lanthanum yttriate in #156, lattice fixed to that of LaScO3 / DFT-LDA / computed band gap: 4.08 eV